We ran r2SCAN+rVV10 on the band of the torsion of NH2 bonded to Mo (mixed with the skeletal bend at Mo bonded to two Cl, N and two O; wag of NH2 bonded to Mo; one mode per cell) at the reacting site after the step O-MoOCl3* + NH3 → O-MoOCl2(NH2)* + HCl (earlier: MoOCl4 binds at O-H and loses Cl as HCl) on alpha-cristobalite SiO₂ (101) surface carrying 4.9 × 10¹⁴ single silanols/cm² (1.6 nm² per periodic cell) (remark: not checked against measurements; the product may have lower forms; less sure, as it couples to atoms that were held) and found that its out-of-plane IR intensity per cell is 21 km/mol.